Computed values

Crystal & Symmetry & Case & Functional & Result \\
\hline
anti-CdI2-type Ti$_{2}$O & - & under uniaxial strain of +2% in the [1$\bar{1}$00] direction & HSE06 & electronic DOS in a window of about ±0.2 eV centered on the Fermi energy 0.249 states/eV per atom; average Fermi velocity 5.251 10⁵ m/s; E$_{strained}$ − E$_{unstrained}$ 4.495 meV atom⁻¹; tension-positive uniaxial stress 6.003 GPa \\
tetragonal Mg1 Sc2 Sn1 & #123 & - & PET-OMat-S (machine-learned potential) & compression modulus 64 GPa \\